Simulation summary

compound; symmetry; system; functional; remark; lowest principal value of the elastic dipole (positive if it expands the crystal) (charge +1, Fermi level at the valence band top) [eV]; middle principal value of the elastic dipole (positive if it expands the crystal) (charge +1, Fermi level at the valence band top) [eV]; highest principal value of the elastic dipole (positive if it expands the crystal) (charge +1, Fermi level at the valence band top) [eV]
cubic Y2O3; Ia-3; Zr on Y's site next to interstitial O, in its lowest form at each charge; r2SCAN; not checked against measurements; -5.7; 1.5; 5.9